Computed values

Q: What does rev-vdW-DF2 give for ScNbSe4 in #10?
A: The DOS within ~0.2 eV of EF is 0.210 states/eV per atom, the polycrystalline shear modulus in the Voigt-Reuss-Hill approximation is 23.70 GPa and the Young's modulus (Voigt–Reuss–Hill average) is 58.48 GPa.

Q: What does PBEsol give for a (101)-oriented film of Th2Al (roughly 9 Å in thickness, outermost Al sites occupied by In)?
A: The DOS within ~0.2 eV of EF is 1.189 states/eV per atom.

Task: estimate the LDA result for the (110) surface of TiCo2Hg in Fm-3m (8.6 Å film).
Answer: DOS within ~0.2 eV of EF 0.985 states/eV per atom

Task: estimate the rev-vdW-DF2 result for the (001) face of rock-salt TiN (thickness t = 4.2 Å).
Answer: DOS within ~0.2 eV of EF 0.552 states/eV per atom

Task: estimate the PBEsol result for the (110) face of MgCu in #99 (thickness t = 4.4 Å) (remark: doubtful).
Answer: DOS within ~0.2 eV of EF 0.424 states/eV per atom

Q: What does PW91 give for CuO in #131?
A: The DOS within ~0.2 eV of EF is 0.551 states/eV per atom and the ⟨vF⟩ is 2.978 10⁵ m/s.

Task: estimate the PW91 result for a (11-20)-oriented film of ZrWC2 (~9 Å thick, indexed on the ordered crystal's axes, outermost W replaced by Mo).
Answer: DOS within ~0.2 eV of EF 0.581 states/eV per atom

Q: What does PBE give for the (11-20) face of YGa2 in #191 (thickness t = 10.6 Å)?
A: The DOS within ~0.2 eV of EF is 0.702 states/eV per atom.